## ZB GaN containing 16.7% beryllium and 16.7% tin (cation basis), stress-free, one quasi-random Ga32Be8Sn8N48 cell
r2SCAN meta-GGA results
remark: not checked against measurements
energy relative to the wurtzite phase: -5.7 meV per formula unit

## isolated neutral In–Ba atom pair, lowest electronic state found, relative to the separate atoms
scalar-relativistic LDA results
remark: not checked against measurements
interaction energy (0.8 Å apart): 745.9 eV
interaction energy (0.9 Å apart): 471.3 eV
interaction energy (1 Å apart): 299.3 eV
interaction energy (1.1 Å apart): 194.1 eV
interaction energy (1.2 Å apart): 129.4 eV
interaction energy (1.3 Å apart): 88.29 eV

## gas-phase dissociative ionization e⁻ + ZrMe(OMe) → ZrMe⁺ + OCH3 + 2 e⁻
PBE0-D3(BJ)//ωB97X-D3(BJ) results
remark: not checked against measurements; a ground state's spin is unsure
thermochemical threshold energy at 0 K: 11.02 eV

## InGaZnO4 with an amorphous structure, O atom (bonded to 2 In and 1 Ga at 1.82 to 2.19 Å), defect-free, quenched sample 8
LAK on r2SCAN geometries results
remark: such values missed their lab check; a learned potential made the glass
quadrupole coupling C_Q of ¹⁷O: 4.50 MHz

## amorphous In-Ga-Zn oxide (In:Ga:Zn = 5:1:3), O atom (neighbours Zn at 1.95 Å (which has 4 O), In at 2.14 Å (6 O), In at 2.17 Å (5 O), In at 2.19 Å (6 O); 2.89 Å from the defect) at an O vacancy holding two H (charge 0; as two H on metals; the missing O was bonded to 2 In and 1 Zn; nearest metals In at 2.1 Å, In at 2.1 Å, Zn at 2.2 Å, In at 3.2 Å and Zn at 3.2 Å)
r2SCAN ΔSCF results
remark: not checked against measurements; a learned potential made the glass
core-level O 1s binding-energy shift (relative to its element's mean in the defect-free film): -0.09 eV

## wurtzite Al0.75Sc0.25N with substitutional Be (4.17% of cations) and substitutional O (4.17% of anions), stress-free, one quasi-random Al34Sc12Be2N46O2 cell
r2SCAN+rVV10 results
mean Bader charge of Al: 2.50 e
mean Bader charge of Sc: 1.89 e
mean Bader charge of Be: 1.73 e
mean Bader charge of N: -2.34 e
mean Bader charge of O: -1.71 e

## freestanding (101)-oriented rutile GeO2 (P42/mnm) film 6 cation layers thick, 2×1 cell, with 5 H2O taken up on each face per 46 Å² cell
r2SCAN+rVV10 results
remark: not checked against measurements
energy relative to the bulk rutile (P42/mnm) phase and free H2O at 0 K: -156.2 meV per cation

## 4H-silicon carbide, substitutional Cu on the Si site (CuSi), on the hexagonal site of Si, net spin 2 μB at charge -1 and 1 μB at charge -2
r2SCAN meta-GGA results
remark: such values missed their lab check
emission width at 0 K (electron capture at charge -1): 0.32 eV
emission width at 0 K (hole capture at charge -2): 0.32 eV

## nickel monoaluminide (NiAl) [No. 221], crystal surface cut parallel to the (3 -1 1) plane, unreconstructed, vicinal to Al-ended (100), second lowest-energy edge termination in PBEsol at midway chemical potentials, whose least coordinated atom is Al with 6 neighbours, stoichiometric
r2SCAN+rVV10 on rescaled PBEsol geometries results
remark: not checked against measurements
surface energy (chemical potentials midway between the pure elements' limits): 2.43 J/m2

## amorphous oxide of In and Zn in the atomic ratio 1:2, O atom (bonded to 3 In and 1 Zn; 2.63 Å from the defect) at interstitial H (charge +1; as a hydroxyl; nearest metals Zn at 2.5 Å, In at 2.5 Å, In at 2.7 Å, In at 2.7 Å and In at 2.8 Å)
LAK on r2SCAN geometries results
remark: such values missed their lab check; a learned potential made the glass; the sign means little, as η is near 1
quadrupole coupling C_Q of ¹⁷O: -2.19 MHz

## w-GaN:Sc with Sc at 25% of cation sites, stress-free, one quasi-random Ga36Sc12N48 cell
r2SCAN meta-GGA results
remark: not checked against measurements
longitudinal sound speed along c at open circuit: 7.35 km/s

## zinc-blende indium(III) phosphide, substitutional Fe on the In site (FeIn)
DD-RSH-CAM results
remark: this method missed its lab check on levels
zero phonon line (electron capture at charge 0): 0.77 eV
relaxation energy (electron capture at charge 0): 0.19 eV
mean phonon energy (electron capture at charge 0): 35 meV
lower bound on the Huang Rhys factor (electron capture at charge 0): 5.4
classical barrier to nonradiative capture (electron capture at charge 0): 0.47 eV
emission peak if radiative (electron capture at charge 0): 0.59 eV

## a-Si3N4 slab terminated by NH2 (4.3 nm⁻²) and NH (4.3 nm⁻²), reaction C5H9O2* + H2 → tBuCOOH + H* at a full inhibitor layer of pivalic acid (bound by tBuCOOH + NH2* → C5H9O2* + NH3; 3.4 per nm²), 1.16 nm² cell, gas at 10 Pa
transition-state theory on HSE06-D3(BJ)//r2SCAN+rVV10 results
remark: r2SCAN+rVV10 missed its lab check on layers' densities and losses; a higher saddle may lie on the way; its edge-sharing tetrahedra may be unusually reactive; one patch of a glass that a learned potential made; the slab has a lower form
log10 of the reverse rate constant in s⁻¹ (250 °C): -4.8
log10 of the reaction probability per collision (250 °C): -21.7

## gaseous MnBr(CO)3, name: bromotricarbonylmanganese
ωB97M-V//ωB97X-D3(BJ) results
remark: not checked against measurements; the double hybrid and the other functionals disagree
vertical ionization energy: 9.12 eV

## gas-phase reaction AlH3(N(CH3)3) → AlH3 + N(CH3)3
a collision-limit estimate on ωB97M-V//PBE0-D3(BJ) with Lindemann falloff results
remark: not checked against measurements
log10 of an upper bound on the rate constant in s⁻¹ (300 °C, in 100 Pa of N2): 4.2

## Si(100)-(2×1):Br with one Br on each dimer atom, etch step (*Si)2SiBr2 + HBr(g) → (*Si)SiBr3 + *SiH (HBr breaking the Si-Si back bond; once the site has reacted with 1 Br2), 1.18 nm² cell
r2SCAN+rVV10 results
remark: includes the strain of a crowded layer; one ligand starts as a bridge to another atom; other bonds change too
zero-point correction to the reaction energy (from the separated reactants to the product): 0.06 eV

## gaseous TeCl(NHMe), name: chloro(methylamido)tellurium
binary-encounter-Bethe (BEB) theory on Hartree-Fock orbitals with an ωB97M-V threshold results
remark: not checked against measurements
peak total electron-impact ionization cross section: 13.0 Å²
electron energy at the peak of the ionization cross section: 66 eV

## Cl-passivated Ge(111), reaction SiH2Cl2(g) + Cl* → H* + SiHCl3(g) (exchange with a surface group; the two bonds swap partners) at a surface Ge atom, 1.25 nm² cell
RPBE//r2SCAN+rVV10 results
remark: not checked against measurements
activation barrier (from the adsorbed state): 2.39 eV
transition-state energy (relative to the separated reactants): 2.54 eV
reverse barrier (from the adsorbed products): 2.82 eV
overall barrier (largest rise from any state to a later one, desorption included): 2.54 eV

## 5-layer stack of MoS2 in AbA CaC BcB AbA BaB stacking, sites lettered from the bottom, anions in capitals
optB86b-vdW results
remark: not checked against measurements
spacing between the facing atomic planes of layers 1 and 2 (from the bottom): 3.036 Å
spacing between the facing atomic planes of layers 2 and 3 (from the bottom): 3.035 Å
spacing between the facing atomic planes of layers 3 and 4 (from the bottom): 3.036 Å
spacing between the facing atomic planes of layers 4 and 5 (from the bottom): 3.060 Å

## aqueous [MoCl3(OH)(H2O)2], octahedral, triplet
ωB97M-V/SMD//B3LYP-D4 with 12 explicit outer waters results
total intrinsic atomic orbital charge on the outer waters: 0.35 e

## antipolar Pbca-Hf0.5Zr0.5O2 with 12.5% of the host cations replaced by gadolinium and 12.5% by niobium, stress-free, one quasi-random Hf12Zr12Gd4Nb4O64 cell
r2SCAN+rVV10 results
effective coordination number of Gd: 6.8
mean bond length of Gd: 2.286 Å
effective coordination number of Hf: 6.8
mean bond length of Hf: 2.139 Å
effective coordination number of Zr: 6.8
mean bond length of Zr: 2.150 Å

## low-cristobalite SiO2(101) (single-silanol coverage: 4.9 nm⁻²), band of the bend of OH bonded to Si (mixed with the motion of the slab's own bonds; Si-O stretch of OH bonded to Si; the higher in wavenumber of 2 such; 4 modes per cell) at the reacting site before the step O-H* + Hf(OMe)4 → O-Hf(OMe)3* + MeOH, 1.6 nm² cell
DFT (PBEsol) results
remark: not checked against measurements; rough, from few k-points
infrared intensity (per cell, summed over both in-plane directions): 290 km/mol

## gaseous ZrCl4(py), name: tetrachloro(pyridine)zirconium
ωB97M-V//ωB97X-D3(BJ) results
C 2p share of the extra electron's orbital in the relaxed anion: 66 %
N 2p share of the extra electron's orbital in the relaxed anion: 16 %
Zr 4d share of the extra electron's orbital in the relaxed anion: 12 %
root-mean-square radius of the extra electron's orbital in the relaxed anion: 2.3 Å

## a single Rh adatom at a B step (with a triangular microfacet), with Mn in every second site of its edge, of Rh(111)
transition-state theory on RPBE with PBEsol's prefactor results
remark: the same calculation in r2SCAN+rVV10 missed its lab check on barriers; the adatom is metastable, as it's lower once it enters or rearranges the surface; the added element's arrangement is assumed
rate per path of descending the step by a hop (25 °C): 0.11 s⁻¹
rate per path of descending the step by a hop (100 °C): 52 s⁻¹
rate per path of descending the step by a hop (250 °C): 57000 s⁻¹
rate per path of descending the step by a hop (400 °C): 2.8e+06 s⁻¹

## the reaction CH2C* → CH2* + C* on Si-terminated C54-TiSi2(111)
optB88-vdW//rev-vdW-DF2 results
remark: not checked against measurements; the surface itself rearranges
reaction energy (each species adsorbed separately): 0.06 eV

## hydrogenated amorphous silicon nitride (SiN:H) with 20% H (modelled as Si44N62H26), one Ne atom, at one cell's lowest site, centred 2.27 Å from the nearest atom of the undisturbed glass, closest contact Ne to H 2.31 Å, at rest
r2SCAN+rVV10 results
remark: the glass is a bond-switching model
harmonic wavenumber of the guest with the glass held still (highest mode): 150 cm-1
harmonic wavenumber of the guest with the glass held still (2nd highest mode): 90 cm-1
harmonic wavenumber of the guest with the glass held still (3rd highest mode): 60 cm-1

## Ru (0001), bare, tetrakis(tert-butoxo)hafnium adsorbed on a full inhibitor layer of butanal (bound by butanal → C4H7O* + ½ H2; 3.8 per nm²), 1.57 nm² cell
optB88-vdW//r2SCAN+rVV10 results
remark: not checked against measurements
molecular adsorption energy (negative if bound): -1.38 eV

## wurtzite polymorph of AlN, (0001) film at 0% biaxial strain, uniform polarization reversal through the layered hexagonal structure
HSE06 on r2SCAN+rVV10 geometries results
remark: not checked against measurements
switching barrier: 431.1 meV per formula unit

## amorphous Al2O3 with 7.2 OH per 100 Å² of surface, reaction GeH4 → GeH3* + H* (with the H going to the surface's O), 1.11 nm² cell
rev-vdW-DF2//r2SCAN+rVV10 results
remark: not checked against measurements; one patch of a glass that a learned potential made; the slab has a lower form
reaction energy (from the separated reactants to the adsorbed products, with the surface annealed): 0.17 eV

## gas-phase ligand-exchange reaction GaF3 + TiCl4 → GaClF2 + TiCl3F
ωB97M-V//ωB97X-D3(BJ) results
remark: not checked against measurements
reaction enthalpy at 298 K: -62.2 kJ/mol
Gibbs energy of reaction at 100 °C and 1 bar: -70.1 kJ/mol
Gibbs energy of reaction at 200 °C and 1 bar: -72.4 kJ/mol
Gibbs energy of reaction at 300 °C and 1 bar: -74.6 kJ/mol
Gibbs energy of reaction at 400 °C and 1 bar: -76.9 kJ/mol

## bare TiO2 anatase (101) surface, surface Ti atom (bonded to 6 O, and to F of the adsorbate; 1.5 Å below the adsorbate-free surface's top heavy atom) beside reacted F2 (split into 2 × F (on Ti)), coverage 0.86 per nm²
PBEsol ΔSCF on r2SCAN+rVV10 geometries results
remark: its lab check passed, but had no case like this; its calibration, in a metal, may not carry over; other products may be lower; less sure for a transition metal in a compound
core-level Ti 2p3/2 binding energy (from the vacuum level of the adsorbate-free surface, calibrated to one measured line): 463.25 eV

## tetragonal (P42/nmc) HfO2 doped with 6.25 at.% Si (cation basis), clamped to the polar phase's (001) plane at +1% biaxial strain, in its own lowest orientation, one quasi-random Hf30Si2O64 cell
r2SCAN+rVV10 results
remark: this method missed its lab check; the polar phase is strongly distorted; the tetragonal cell is distorted, and is tetragonal only on average
energy relative to the polar Pca21 film: -18.2 meV per formula unit